DFT results

Formula & Symmetry & Case & Functional & Remark & Result \\
\hline
Pt2Al & Pnma & tin dopant on an aluminum site (Sn_Al), 1 out of 8 & r2SCAN & - & energy of substitution 1.83 eV \\
YPd3S4 & Pm-3n & bromine dopant on a sulfur site (Br_S), 1 out of 16 & PBEsol & - & energy of substitution 0.84 eV \\
CoAg3Al4 & C222 & - & WC & - & N(E) within ~0.4 eV of EF 0.383 states/eV per atom \\
CdHgSeTe & P3m1 & neutral Cu interstitial, 48-atom cell & r2SCAN & - & calculated energy gap between occupied and unoccupied states 0.000 eV \\
monoclinic AlNbO4 & - & manganese dopant on a niobium site (Mn_Nb), 1 out of 6 & r2SCAN+rVV10 & - & total spin moment per cell 2 μB; highest spin moment of any atom 1.877 μB \\
B8 AlP(11-20) surface & - & 7.2 Å thin film & r2SCAN+D4 & doubtful: it includes the strain energy of another functional's geometry & surface energy σ 0.79 J/m2 \\
LaIr2In2 & I4/mmm & - & r2SCAN & - & N(E) within ~0.2 eV of EF 0.708 states/eV per atom \\
VMnCoSi & F-43m & (110) surface, 4.0 Å film & optPBE-vdW & doubtful & calculated band gap Eg 0.00 eV \\